Calculated properties

Formula & System & Functional & Remark & Result \\
\hline
gaseous WOCl4(C2H4)⁻ & doublet, anion of: tetrachloro(ethylene)oxotungsten & ωB97X-D3(BJ) & - & Hirshfeld charge q(W) 0.49 e; Hirshfeld charge q(O) -0.30 e; partial charge per Cl atom (Hirshfeld) -0.27 e; Hirshfeld partial charge on the coordinated ethylene -0.09 e; Hirshfeld ρ_s(W) 0.81; Hirshfeld ρ_s(O) -0.03 \\
gaseous W(CO)5(PH3) & name: pentacarbonyl(phosphine)tungsten & ωB97X-D3(BJ) & - & Hirshfeld charge q(W) -0.04 e; least positive Hirshfeld partial charge among the CO ligands -0.05 e; highest sum of the C and O Hirshfeld charges within one carbonyl ligand -0.03 e; sum of Hirshfeld atomic charges over the phosphine ligand 0.20 e \\
gaseous WFCl4 & name: tetrachlorofluorotungsten & ωB97X-D3(BJ) & - & Hirshfeld charge q(W) 0.61 e; Hirshfeld charge q(F) -0.14 e; lowest Cl Hirshfeld atomic charge -0.17 e; Hirshfeld charge of the most positive chlorine atom -0.06 e; Hirshfeld ρ_s(W) 0.74; Hirshfeld ρ_s(F) 0.00 \\
gaseous WCl4(OH) & name: tetrachloro(hydroxo)tungsten & ωB97X-D3(BJ) & - & Hirshfeld charge q(W) 0.59 e; lowest Cl Hirshfeld atomic charge -0.21 e; Hirshfeld charge of the most positive chlorine atom -0.09 e; sum of Hirshfeld atomic charges over the OH ligand -0.04 e; Hirshfeld ρ_s(W) 0.75; lowest integrated spin density on a single Cl atom (Hirshfeld partitioning) 0.05 \\
gaseous WO(OH) & name: hydroxooxotungsten & ωB97X-D3(BJ) & - & Hirshfeld charge q(W) 0.53 e; partial charge (Hirshfeld) of the lone O on central W -0.38 e; sum of Hirshfeld atomic charges over the OH ligand -0.16 e; Hirshfeld ρ_s(W) 2.95; Hirshfeld spin density on the terminal O of the central W atom 0.00; integrated spin density on the OH ligand (Hirshfeld partitioning) 0.05 \\
gaseous WOCl3⁺ & singlet, cation of: trichlorooxotungsten & ωB97X-D3(BJ) & - & Hirshfeld charge q(W) 0.84 e; Hirshfeld charge q(O) -0.16 e; partial charge per Cl atom (Hirshfeld) 0.11 e \\
gaseous WI3⁺ & triplet, cation of: tungsten triiodide & ωB97X-D3(BJ) & a ground state's spin is unsure & Hirshfeld charge q(W) 0.40 e; lowest I Hirshfeld atomic charge 0.16 e; Hirshfeld charge of the most positive iodine atom 0.22 e; Hirshfeld ρ_s(W) 1.84; lowest integrated spin density on a single I atom (Hirshfeld partitioning) 0.01; highest I Hirshfeld spin population 0.16 \\